DFT results

wet-etch step in which aqueous F⁻ breaks the Ge-O bond of Ge(OH)3-OSi(OH)3 (cluster model for SiGe oxide), 1 M etchant, 3 more waters treated explicitly, associative channel / ωB97M-V/SMD//B3LYP-D4 (remark: this method missed its lab check; the change with temperature is unreliable) / overall free-energy barrier ΔG‡ (80 °C, largest climb from the reactants or any earlier minimum): 65.5 kJ mol⁻¹ / log10(k_Eyring/s⁻¹) per bond at 80 °C with 1 mol/L etchant: 3.2
wet-etch step in which aqueous OH⁻ breaks the Hf-O bond of the HfO2 cluster model Hf(OH)3-OHf(OH)3, reactants plus 2 explicit H2O, etchant conc. 1 M, hydrolysis route / ωB97M-V/SMD//B3LYP-D4 (remark: this method missed its lab check; the change with temperature is unreliable; the metal has fewer neighbors than in many solids, so may react far more easily than its film; the metal may hold too few waters; ωB97M-V's barriers on metals are below measured ones; forms with a further bridge, which can be much lower, were left out) / overall free-energy barrier ΔG‡ (80 °C, largest climb from the reactants or any earlier minimum): 58.6 kJ mol⁻¹ / log10(k_Eyring/s⁻¹) per bond at 80 °C with 1 mol/L etchant: 4.2
the aqueous cleavage of the Si-H bond of SiH(SiH3)2-H (a cluster model of silicon) by OH⁻, 6 further explicit waters, etchant at 1 mol/L, associative path / ωB97M-V/SMD//B3LYP-D4 (remark: this method missed its lab check; the change with temperature is unreliable) / overall free-energy barrier ΔG‡ (80 °C, largest climb from the reactants or any earlier minimum): 78.5 kJ mol⁻¹ / log10(k_Eyring/s⁻¹) per bond at 80 °C with 1 mol/L etchant: 1.3
the aqueous cleavage of the Ge-H bond of Ge(SiH3)2(OH)-H (a cluster model of SiGe) by OH⁻, 3 further explicit waters, etchant at 1 mol/L, associative path / ωB97M-V/SMD//B3LYP-D4 (remark: this method missed its lab check; the change with temperature is unreliable; rough, as its top isn't a saddle; ωB97M-V's barriers for Ge and SiGe are far above those from measured etch rates) / overall free-energy barrier ΔG‡ (80 °C, largest climb from the reactants or any earlier minimum): 108.0 kJ mol⁻¹ / log10(k_Eyring/s⁻¹) per bond at 80 °C with 1 mol/L etchant: -3.1
the aqueous cleavage of the Si-N bond of Si(NHSiH3)2F-NHSiH3 (a cluster model of silicon nitride) by water (helped by NH3), 3 further explicit waters, etchant at 1 mol/L, associative path / ωB97M-V/SMD//B3LYP-D4 (remark: this method missed its lab check; the change with temperature is unreliable; a lower path may exist; ωB97M-V's Si-N barriers are far below those from measured etch rates) / overall free-energy barrier ΔG‡ (80 °C, largest climb from the reactants or any earlier minimum): 59.1 kJ mol⁻¹ / log10(k_Eyring/s⁻¹) per bond at 80 °C with 1 mol/L etchant: 4.1
aqueous cleavage of the Si-O bond of SiF-O at a corner of the cage Si4O6, whose other corners bear H (a cluster model of SiO2) by HF2⁻, 1 M etchant, 3 more waters treated explicitly, associative channel / ωB97M-V/SMD//B3LYP-D4 (remark: this method missed its lab check; the change with temperature is unreliable) / overall free-energy barrier ΔG‡ (80 °C, largest climb from the reactants or any earlier minimum): 43.6 kJ mol⁻¹ / log10(k_Eyring/s⁻¹) per bond at 80 °C with 1 mol/L etchant: 6.4
wet-etch step in which aqueous OH⁻ breaks the Si-N bond of the SiCN cluster model Si(CH2SiH3)(OH)2-NHSiH3, 1 M etchant, 3 more waters treated explicitly, associative channel / ωB97M-V/SMD//B3LYP-D4 (remark: this method missed its lab check; the change with temperature is unreliable; ωB97M-V's Si-N barriers are far below those from measured etch rates) / overall free-energy barrier ΔG‡ (80 °C, largest climb from the reactants or any earlier minimum): 75.9 kJ mol⁻¹ / log10(k_Eyring/s⁻¹) per bond at 80 °C with 1 mol/L etchant: 1.6
H3PO4-induced Ge-Ge bond breaking in Ge(GeH3)(OH)2-GeH3 (a germanium cluster model) in water, 1 M etchant, 3 more waters treated explicitly, associative channel / ωB97M-V/SMD//B3LYP-D4 (remark: this method missed its lab check; the change with temperature is unreliable; ωB97M-V's barriers for Ge and SiGe are far above those from measured etch rates) / overall free-energy barrier ΔG‡ (80 °C, largest climb from the reactants or any earlier minimum): 156.2 kJ mol⁻¹ / log10(k_Eyring/s⁻¹) per bond at 80 °C with 1 mol/L etchant: -10.2 / overall free-energy barrier ΔG‡ (160 °C, largest climb from the reactants or any earlier minimum): 175.3 kJ mol⁻¹ / log10(k_Eyring/s⁻¹) per bond at 160 °C with 1 mol/L etchant: -8.2
Si–N bond-breaking reaction between HF and Si(NH2)(OH)2-N(SiH3)2 (silicon nitride in the cluster approximation) under aqueous conditions, 1 M etchant, 3 more waters treated explicitly, associative channel / ωB97M-V/SMD//B3LYP-D4 (remark: this method missed its lab check; the change with temperature is unreliable; probably overstates the barrier, as another protonated group would leave first; a lower path may exist; ωB97M-V's Si-N barriers are far below those from measured etch rates) / overall free-energy barrier ΔG‡ (80 °C, largest climb from the reactants or any earlier minimum): 78.2 kJ mol⁻¹ / log10(k_Eyring/s⁻¹) per bond at 80 °C with 1 mol/L etchant: 1.3
aqueous cleavage of the Si-C bond of Si(OH)3-CH=CH2 (a cluster model of a low-k film, as made or after a plasma) by HF2⁻, 1 M etchant, 3 more waters treated explicitly, associative channel / ωB97M-V/SMD//B3LYP-D4 (remark: this method missed its lab check; the change with temperature is unreliable) / overall free-energy barrier ΔG‡ (80 °C, largest climb from the reactants or any earlier minimum): 130.4 kJ mol⁻¹ / log10(k_Eyring/s⁻¹) per bond at 80 °C with 1 mol/L etchant: -6.4
Ti–O bond cleavage in Ti(OH)2F-OTi(OH)3 (a cluster model of TiO2) by H2O2 in aqueous solution with the reagent's O–O bond left intact, pathway with the entering group first bound to the metal, at 1 M etchant with 3 more explicit waters / ωB97M-V/SMD//B3LYP-D4 (remark: this method missed its lab check; the change with temperature is unreliable; the metal has fewer neighbors than in many solids, so may react far more easily than its film; the metal may hold too few waters; ωB97M-V's barriers on metals are below measured ones; forms with a further bridge, which can be much lower, were left out) / overall free-energy barrier ΔG‡ (80 °C, largest climb from the reactants or any earlier minimum): 42.8 kJ mol⁻¹ / log10(k_Eyring/s⁻¹) per bond at 80 °C with 1 mol/L etchant: 6.5
the aqueous cleavage of the Si-O bond of Si(OSi(OH)3)(OH)2-OSi(OH)3 (a cluster model of SiO2) by HF, 3 further explicit waters, etchant at 1 mol/L, associative path / ωB97M-V/SMD//B3LYP-D4 (remark: this method missed its lab check; the change with temperature is unreliable) / overall free-energy barrier ΔG‡ (80 °C, largest climb from the reactants or any earlier minimum): 61.7 kJ mol⁻¹ / log10(k_Eyring/s⁻¹) per bond at 80 °C with 1 mol/L etchant: 3.7
aqueous cleavage of the Si-O bond of Si(OH)2-O in the ring Si(OH)2O(SiH2O)3 (a cluster model of SiO2) by H3PO4, 1 M etchant, 3 more waters treated explicitly, associative channel / ωB97M-V/SMD//B3LYP-D4 (remark: this method missed its lab check; the change with temperature is unreliable) / overall free-energy barrier ΔG‡ (80 °C, largest climb from the reactants or any earlier minimum): 85.5 kJ mol⁻¹ / log10(k_Eyring/s⁻¹) per bond at 80 °C with 1 mol/L etchant: 0.2 / overall free-energy barrier ΔG‡ (160 °C, largest climb from the reactants or any earlier minimum): 104.3 kJ mol⁻¹ / log10(k_Eyring/s⁻¹) per bond at 160 °C with 1 mol/L etchant: 0.4
F⁻-induced Si–O bond scission in the SiO2 model cluster Si(OH)3-OSi(OSiH3)3 in water, 1 M etchant, 3 more waters treated explicitly, associative channel / ωB97M-V/SMD//B3LYP-D4 (remark: this method missed its lab check; the change with temperature is unreliable) / overall free-energy barrier ΔG‡ (80 °C, largest climb from the reactants or any earlier minimum): 57.0 kJ mol⁻¹ / log10(k_Eyring/s⁻¹) per bond at 80 °C with 1 mol/L etchant: 4.4
aqueous-phase silicon–oxygen bond scission by OH⁻ in silicon oxynitride modeled as the Si(NH2)2(OH)-OSiH3 cluster, 1 M etchant, 3 more waters treated explicitly, associative channel / ωB97M-V/SMD//B3LYP-D4 (remark: this method missed its lab check; the change with temperature is unreliable) / overall free-energy barrier ΔG‡ (80 °C, largest climb from the reactants or any earlier minimum): 62.9 kJ mol⁻¹ / log10(k_Eyring/s⁻¹) per bond at 80 °C with 1 mol/L etchant: 3.6
peracetic acid oxidation of the Si–H bond of the Si model cluster Si(SiH3)2F–H in aqueous solution, 3 more waters included explicitly, 1 mol dm⁻³ etchant, oxidation proceeds stepwise / ωB97M-V/SMD//B3LYP-D4 (remark: this method missed its lab check; the change with temperature is unreliable) / overall free-energy barrier ΔG‡ (80 °C, largest climb from the reactants or any earlier minimum): 97.6 kJ mol⁻¹ / log10(k_Eyring/s⁻¹) per bond at 80 °C with 1 mol/L etchant: -1.6
H3PO4-assisted hydrolysis of the Si–N bond in the silicon nitride cluster model Si(OH)3-NHSiH3 in aqueous solution, 1 M etchant, 3 more waters treated explicitly, associative channel / ωB97M-V/SMD//B3LYP-D4 (remark: this method missed its lab check; the change with temperature is unreliable; ωB97M-V's Si-N barriers are far below those from measured etch rates) / overall free-energy barrier ΔG‡ (80 °C, largest climb from the reactants or any earlier minimum): 52.5 kJ mol⁻¹ / log10(k_Eyring/s⁻¹) per bond at 80 °C with 1 mol/L etchant: 5.1 / overall free-energy barrier ΔG‡ (160 °C, largest climb from the reactants or any earlier minimum): 69.9 kJ mol⁻¹ / log10(k_Eyring/s⁻¹) per bond at 160 °C with 1 mol/L etchant: 4.5
the aqueous cleavage of the Si-O bond of Si(OH)3-OSi(OH)3 (a cluster model of SiO2) by acid hydrolysis with H3O⁺, no further explicit waters, etchant at 1 mol/L, associative path / ωB97M-V/SMD//B3LYP-D4 (remark: this method missed its lab check; the change with temperature is unreliable; with so few waters the separated reactants lie too high, so the etchant seems too reactive) / overall free-energy barrier ΔG‡ (80 °C, largest climb from the reactants or any earlier minimum): 87.2 kJ mol⁻¹ / log10(k_Eyring/s⁻¹) per bond at 80 °C with 1 mol/L etchant: 0.0 / overall free-energy barrier ΔG‡ (160 °C, largest climb from the reactants or any earlier minimum): 87.2 kJ mol⁻¹ / log10(k_Eyring/s⁻¹) per bond at 160 °C with 1 mol/L etchant: 2.4
aqueous Si-Sn scission with HF as the etching species (SiH3-SnH3 cluster for SiGeSn), 1 M etchant, 3 more waters treated explicitly, associative channel / ωB97M-V/SMD//B3LYP-D4 (remark: this method missed its lab check; the change with temperature is unreliable; rough, as its top isn't a saddle) / overall free-energy barrier ΔG‡ (80 °C, largest climb from the reactants or any earlier minimum): 85.1 kJ mol⁻¹ / log10(k_Eyring/s⁻¹) per bond at 80 °C with 1 mol/L etchant: 0.3
aqueous Ge-S scission with HF as the etching species (GeH2(OH)-SGeH3 cluster for GeS2), 1 M etchant, 3 more waters treated explicitly, associative channel / ωB97M-V/SMD//B3LYP-D4 (remark: this method missed its lab check; the change with temperature is unreliable) / overall free-energy barrier ΔG‡ (80 °C, largest climb from the reactants or any earlier minimum): 81.4 kJ mol⁻¹ / log10(k_Eyring/s⁻¹) per bond at 80 °C with 1 mol/L etchant: 0.8
wet-etch step in which aqueous HF2⁻ breaks the Zr-O bond of the ZrO2 cluster model ZrF3-OZr(OH)3, pathway with the entering group first bound to the metal, at 1 M etchant with 3 more explicit waters / ωB97M-V/SMD//B3LYP-D4 (remark: this method missed its lab check; the change with temperature is unreliable; the metal has fewer neighbors than in many solids, so may react far more easily than its film; the metal may hold too few waters; ωB97M-V's barriers on metals are below measured ones; forms with a further bridge, which can be much lower, were left out) / overall free-energy barrier ΔG‡ (80 °C, largest climb from the reactants or any earlier minimum): 50.5 kJ mol⁻¹ / log10(k_Eyring/s⁻¹) per bond at 80 °C with 1 mol/L etchant: 5.4
wet-chemical scission of the organosilicate low-k model compound Si(CH3)3–OSiH3 at its Si–O bond by HF combined with H3PO4 in aqueous medium, adduct-free direct pathway, 1 M etchant as a preformed complex, 3 added explicit waters / ωB97M-V/SMD//B3LYP-D4 (remark: this method missed its lab check; the change with temperature is unreliable) / overall free-energy barrier ΔG‡ (80 °C, largest climb from the reactants or any earlier minimum): 111.0 kJ mol⁻¹ / log10 of the per-bond transition state theory rate in s⁻¹ at 80 °C with 1 M preformed etchant complex: -3.5 / overall free-energy barrier ΔG‡ (160 °C, largest climb from the reactants or any earlier minimum): 127.6 kJ mol⁻¹ / log10 of the per-bond transition state theory rate in s⁻¹ at 160 °C with 1 M preformed etchant complex: -2.4
Si–N bond cleavage by H2O, aided by H2PO4⁻(aq), in the Si(NHSiH3)2(NH2)-NH2 cluster model of silicon nitride, 1 M etchant, 3 more waters treated explicitly, associative channel / ωB97M-V/SMD//B3LYP-D4 (remark: this method missed its lab check; the change with temperature is unreliable; ωB97M-V's Si-N barriers are far below those from measured etch rates) / overall free-energy barrier ΔG‡ (80 °C, largest climb from the reactants or any earlier minimum): 51.2 kJ mol⁻¹ / log10(k_Eyring/s⁻¹) per bond at 80 °C with 1 mol/L etchant: 5.3 / overall free-energy barrier ΔG‡ (160 °C, largest climb from the reactants or any earlier minimum): 60.9 kJ mol⁻¹ / log10(k_Eyring/s⁻¹) per bond at 160 °C with 1 mol/L etchant: 5.6
the aqueous oxidation of the Si-As bond of Si(OH)3-AsH2 (a cluster model of arsenic-doped silicon) by H2O2, 3 further explicit waters, etchant at 1 mol/L, multistep oxidation / ωB97M-V/SMD//B3LYP-D4 (remark: this method missed its lab check; the change with temperature is unreliable) / overall free-energy barrier ΔG‡ (80 °C, largest climb from the reactants or any earlier minimum): 107.8 kJ mol⁻¹ / log10(k_Eyring/s⁻¹) per bond at 80 °C with 1 mol/L etchant: -3.1
Ge–Si oxidation by HOCl(aq) in SiGe modeled as the Ge(SiH3)(OH)2-SiH3 cluster, 3 more waters included explicitly, 1 mol dm⁻³ etchant, oxidation proceeds stepwise / ωB97M-V/SMD//B3LYP-D4 (remark: this method missed its lab check; the change with temperature is unreliable; ωB97M-V's barriers for Ge and SiGe are far above those from measured etch rates) / overall free-energy barrier ΔG‡ (80 °C, largest climb from the reactants or any earlier minimum): 76.6 kJ mol⁻¹ / log10(k_Eyring/s⁻¹) per bond at 80 °C with 1 mol/L etchant: 1.5
the aqueous cleavage of the Si-Si bond of Si(OH)3-SiH3 (a cluster model of silicon) by water (helped by NH3), 3 further explicit waters, etchant at 1 mol/L, associative path / ωB97M-V/SMD//B3LYP-D4 (remark: this method missed its lab check; the change with temperature is unreliable) / overall free-energy barrier ΔG‡ (80 °C, largest climb from the reactants or any earlier minimum): 74.8 kJ mol⁻¹ / log10(k_Eyring/s⁻¹) per bond at 80 °C with 1 mol/L etchant: 1.8
the aqueous oxidation of the Si-Si bond of SiH(SiH3)2-SiH3 (a cluster model of silicon) by ClO⁻, 3 further explicit waters, etchant at 1 mol/L, one-step oxidation / ωB97M-V/SMD//B3LYP-D4 (remark: this method missed its lab check; the change with temperature is unreliable) / overall free-energy barrier ΔG‡ (80 °C, largest climb from the reactants or any earlier minimum): 65.4 kJ mol⁻¹ / log10(k_Eyring/s⁻¹) per bond at 80 °C with 1 mol/L etchant: 3.2
oxidation of the Si–Sn linkage in the SiGeSn model compound Si(OH)3–SnH3 with AcOOH in H2O, 3 more waters included explicitly, 1 mol dm⁻³ etchant, oxidation proceeds stepwise / ωB97M-V/SMD//B3LYP-D4 (remark: this method missed its lab check; the change with temperature is unreliable) / overall free-energy barrier ΔG‡ (80 °C, largest climb from the reactants or any earlier minimum): 73.8 kJ mol⁻¹ / log10(k_Eyring/s⁻¹) per bond at 80 °C with 1 mol/L etchant: 1.9
H3O⁺-mediated Si–C bond hydrolysis in Si(OSiH3)2(OH)–CH3 (low-k SiCOH cluster model) in aqueous solution, reactants plus 3 explicit H2O, etchant conc. 1 M, dissociative mechanism / ωB97M-V/SMD//B3LYP-D4 (remark: this method missed its lab check; the change with temperature is unreliable; probably too high, as the hydronium must stay beside the bond) / overall free-energy barrier ΔG‡ (80 °C, largest climb from the reactants or any earlier minimum): 204.7 kJ mol⁻¹ / log10(k_Eyring/s⁻¹) per bond at 80 °C with 1 mol/L etchant: -17.4 / overall free-energy barrier ΔG‡ (160 °C, largest climb from the reactants or any earlier minimum): 220.5 kJ mol⁻¹ / log10(k_Eyring/s⁻¹) per bond at 160 °C with 1 mol/L etchant: -13.6
the aqueous cleavage of the Ge-Sn bond of GeH3-SnH3 (a cluster model of GeSn) by water, 3 further explicit waters, in pure water, direct path with no adduct / ωB97M-V/SMD//B3LYP-D4 (remark: this method missed its lab check; the change with temperature is unreliable) / overall free-energy barrier ΔG‡ (80 °C, largest climb from the reactants or any earlier minimum): 147.8 kJ mol⁻¹ / log10 of the per-bond transition state theory rate in s⁻¹ at 80 °C in pure H2O: -9.0 / overall free-energy barrier ΔG‡ (160 °C, largest climb from the reactants or any earlier minimum): 158.3 kJ mol⁻¹ / log10 of the per-bond transition state theory rate in s⁻¹ at 160 °C in pure H2O: -6.1
wet-etch step in which aqueous OH⁻ breaks the Si-O bond of the SiO2 cluster model Si(OH)2F-OSi(OH)3, 1 M etchant, 6 more waters treated explicitly, associative channel / ωB97M-V/SMD//B3LYP-D4 (remark: this method missed its lab check; the change with temperature is unreliable) / overall free-energy barrier ΔG‡ (80 °C, largest climb from the reactants or any earlier minimum): 43.2 kJ mol⁻¹ / log10(k_Eyring/s⁻¹) per bond at 80 °C with 1 mol/L etchant: 6.5
Si–N bond cleavage in the silicon nitride cluster model Si(NHSiH3)2F-NHSiH3 by HF with H3PO4 in aqueous solution, with 3 extra water molecules treated explicitly, 1 mol L⁻¹ preassembled etchant, via an associative pathway / ωB97M-V/SMD//B3LYP-D4 (remark: this method missed its lab check; the change with temperature is unreliable; ωB97M-V's Si-N barriers are far below those from measured etch rates) / ΔG‡ at 80 °C (maximum rise in G from the reactants or any prior on- or off-path minimum): 72.6 kJ mol⁻¹ / log10 of the per-bond transition state theory rate in s⁻¹ at 80 °C with 1 M preformed etchant complex: 2.1 / ΔG‡ at 160 °C (maximum rise in G from the reactants or any prior on- or off-path minimum): 71.2 kJ mol⁻¹ / log10 of the per-bond transition state theory rate in s⁻¹ at 160 °C with 1 M preformed etchant complex: 4.4